Compound & Symmetry & Case & experiment & Functional & Remark & Electron effective mass [m_e] \\
\hline
ZrSiO$_{4}$ & Pnc2, #30 & lattice parameters set to ZrTiO$_{4}$ values & - & GGA-PBEsol & - & 1.15 \\
Mg$_{2}$ZrTiO$_{6}$ & Fm-3m, #225 & - & - & GGA-PBE & - & 0.27 \\
Li$_{2}$AgCl$_{3}$ & Immm, #71 & - & - & PW91 & - & 0.44 \\
cubic In$_{2}$Ge$_{2}$O$_{7}$ & - & - & - & PBEsol+D3(BJ) & - & 0.19 \\
cubic MgPb$_{2}$TeO$_{6}$ & - & +1.5% (001) biaxial strain & - & mBJ+SOC & - & 0.42 \\
Hf$_{2}$Zr$_{3}$O$_{10}$ & C2/m, #12 & under +1.5% shear between [001] and [010] & - & GGA-PBEsol & - & 0.82 \\
PbSe & Cmcm & - & PbSe (Fm-3m): electron mass 0.07 m_e (300 K) & rev-vdW-DF2 & - & 0.12 \\
WSSe & - & 2D sheet, uniaxial Δa/a$_{0}$ = +4%, with a the shortest lattice vector & - & GGA-PBEsol & - & 0.29 \\
InTe & P6$_{3}$/mmc, #194 & - & InTe (tetragonal, I4/mcm): electron mass 0.09 m_e & PBE+D3(BJ) & doubtful: the gap is so narrow that the bands may be inverted & 0.25 \\
YScBN$_{3}$ & Pm, #6 & - & - & r2SCAN meta-GGA & - & 0.69 \\
MgAl$_{2}$SnO$_{6}$ & R32, #155 & - & - & GGA-PBE & - & 0.30 \\
Ga$_{2}$AlBN$_{4}$ & Pm, #6 & lattice parameters set to In$_{2}$AlBN$_{4}$ values & - & r2SCAN meta-GGA & - & 0.23 \\
Cd$_{2}$SeTe & P3m1, #156 & +2.4% (0001) biaxial strain & - & GGA-PBE & doubtful: the gap is so narrow that the bands may be inverted & 0.04 \\
CsRbTeI$_{6}$ & F-43m, #216 & - & - & GGA-PBEsol & - & 0.23 \\
HfZrSi$_{2}$O$_{8}$ & C2/m, #12 & - & - & r2SCAN meta-GGA & doubtful & 1.24 \\
Ge5SiN8 & R-3m & - & - & PBEsol+D3 & - & 0.39 \\